Simulation summary

monoclinic Sc$_{3}$Al$_{2}$InN$_{6}$ (C2/m)
functional: optB88-vdW
remark: doubtful: it includes the strain energy of another functional's geometry
energy of mixing ΔE$_{mix}$ (reference states: ScInN$_{2}$ and ScAlN$_{2}$, both in space group C2/m): 50.27 meV per atom

Sc3AlIn2N6 (C2/m)
functional: GGA-PBEsol
remark: doubtful: it includes the strain energy of another functional's geometry
energy of mixing ΔE$_{mix}$ (reference states: ScInN$_{2}$ and ScAlN$_{2}$, both in space group C2/m): 40.22 meV per atom